{"formula": "Rb2MgZnSTe2", "sg": "Cm", "xc": "r2SCAN", "Rb-site bond length averaged over the 2 nearest neighbours [angstrom]": 3.286}